Crystal & Space group & System & Theory & Remark & Result \\
\hline
monoclinic ZrO2 & P21/c & Ta on Zr's site next to Y on Zr's site, charge 0 & r²SCAN & - & Bader effective charge of an individual O atom at a distance of 0.6 Å from the defect center -1.25 e; q$_{Bader}$(O) averaged over 2 atoms 2.4 Å from the defect center -1.31 e; Bader effective charge of an individual O atom at a distance of 2.5 Å from the defect center -1.31 e; Bader effective charge of an individual Zr atom at a distance of 2.8 Å from the defect center 2.66 e; Bader effective charge of an individual O atom at a distance of 2.8 Å from the defect center -1.26 e; Bader effective charge of an individual O atom at a distance of 2.9 Å from the defect center -1.35 e \\
hydroxylated monoclinic HfO2(001), with 7.6 bridging OH per nm² & - & surface O atom (bonded to 2 Hf, and to Sn of the adsorbate; 0.1 Å below the adsorbate-free surface's top heavy atom) beside reacted Sn(NMe2)4 (turned into C8H25N4Sn (with H from the slab, on Hf and O)), coverage 0.95 per nm² & r²SCAN on r²SCAN+rVV10 geometries & other products may be lower & net Bader charge of the oxygen atom in the ground state -1.28 e; q$_{Bader}$(O) with the core hole (hole charge included) -0.79 e \\
OH-terminated α-cristobalite SiO$_2$(101) bearing 4.9 single Si–OH groups per square nanometer & - & surface O atom (bonded to Si, and to Ga of the adsorbate; 0.3 Å below the adsorbate-free surface's top heavy atom) beside the adsorbed product of the step O-Ga(NMe2)2* + H → O-Ga(NMe2)* + HNMe2 (earlier: Ga(NMe2)3 monomer binds at O-H and loses NMe2 as HNMe2), adsorbed at a surface density of 0.61 × 10¹⁴ per cm² & r²SCAN on r²SCAN+rVV10 geometries & the product may have lower forms & net Bader charge of the oxygen atom in the ground state -1.48 e; q$_{Bader}$(O) with the core hole (hole charge included) -0.85 e \\
bare β-Ga2O3(010) & - & surface O atom (bonded to 2 Ga, and to Al of the adsorbate; 0.2 Å below the adsorbate-free surface's top heavy atom; one of 2 alike) beside reacted AlMe2(OiPr) (split into C4H10AlO (on Ga and O) and CH3 (on Ga)), coverage 0.73 per nm² & r²SCAN on r²SCAN+rVV10 geometries & the surface is metastable, as it has a lower form; other products may be lower & net Bader charge of the oxygen atom in the ground state -1.41 e; q$_{Bader}$(O) with the core hole (hole charge included) -0.83 e; difference between the highest and lowest initial-state O 1s shifts of like atoms 0.05 eV \\
hexagonal La$_2$O$_3$ & - & complex of N incorporated on the O sublattice and Ge incorporated on the La sublattice, q = 0, 4-fold coordinated O site, host O–La bond lengths 2.37–2.45 Å & r²SCAN & - & Bader effective charge of an individual O atom at a distance of 2.2 Å from the defect center -1.38 e; q$_{Bader}$(O) averaged over 2 atoms 2.4 Å from the defect center -1.35 e; Bader effective charge of an individual La atom at a distance of 2.9 Å from the defect center 2.07 e; q$_{Bader}$(La) averaged over 2 atoms 3.1 Å from the defect center 2.08 e; q$_{Bader}$(O) averaged over 2 atoms 3.3 Å from the defect center -1.41 e; q$_{Bader}$(O) averaged over 2 atoms 3.6 Å from the defect center -1.37 e \\
ordered Hf$_{0.5}$Zr$_{0.5}$O$_2$ & Pc & complex of Si incorporated on the Hf sublattice and Al incorporated on the Hf sublattice, polar orthorhombic phase, alternating Hf/Zr (001) layers, charge state -1 & r²SCAN & - & Bader effective charge of an individual O atom at a distance of 4.4 Å from the defect center -1.28 e; Bader effective charge of an individual O atom at a distance of 4.8 Å from the defect center -1.26 e; Bader effective charge of an individual Hf atom at a distance of 5.9 Å from the defect center 2.65 e \\
hydroxylated α-Al2O3(0001), with 15.3 bridging OH per nm² & - & surface O atom (bonded to 2 Al, and to Si of the adsorbate; level with the adsorbate-free surface's top heavy atom; one of 3 alike) beside the adsorbed product of the step O-H* + (O)2SiHCl* → (O)3SiH* + HCl (earlier: SiHCl3 binds at O-H and loses Cl as HCl, then the grafted group loses Cl as HCl to another O-H), coverage 0.73 per nm² & r²SCAN on r²SCAN+rVV10 geometries & the product may have lower forms & net Bader charge of the oxygen atom in the ground state -1.65 e; q$_{Bader}$(O) with the core hole (hole charge included) -0.93 e; difference between the highest and lowest initial-state O 1s shifts of like atoms 0.21 eV \\
hydroxylated anatase TiO$_2$(001) surface (4.7 terminal OH/nm²) & - & surface O atom (bonded to 2 Ti, and to Hf of the adsorbate; 1.0 Å below the adsorbate-free surface's top heavy atom; one of 2 alike) beside intact adsorbed Hf(NMe2)4, adsorbed at a surface density of 0.78 × 10¹⁴ per cm² & r²SCAN on r²SCAN+rVV10 geometries & the real surface's full reconstruction is left out; at best metastable, as a reacted form is lower & net Bader charge of the oxygen atom in the ground state -1.23 e; q$_{Bader}$(O) with the core hole (hole charge included) -0.79 e; difference between the highest and lowest initial-state O 1s shifts of like atoms 0.23 eV \\